DFT results

We ran SCAN on anatase hafnia (remark: doubtful: it includes the strain energy of another functional's geometry) and found that its energy relative to the Pca21 phase is 8.92 meV per atom.